First-principles data

[PBEsol] (V, Li) co-doped TiO2 in the α-PbO2 structure (3 V and 1 Li on Ti sites per 16 f.u.), most stable of the configurations tested, unstressed (remark: the same calculation in r2SCAN+rVV10 missed its lab check; these methods wrongly put other TiO2 phases below rutile; the α-PbO2-type cell's phonons weren't tested): relative phase energy E − E(rutile) = -14.8 meV per formula unit
[HSE06 on r2SCAN+rVV10 geometries] cell of 16 TiO2 units in the α-PbO2 structure with 1 Ti exchanged for P and 1 O for N, most stable of the configurations tested, unstressed (remark: the same calculation in r2SCAN+rVV10 missed its lab check; the rutile cell is partly reconstructed; the rutile cell can't hold a distortion that may lower it; these methods wrongly put other TiO2 phases below rutile; the α-PbO2-type cell's phonons weren't tested): relative phase energy E − E(rutile) = 32.9 meV per formula unit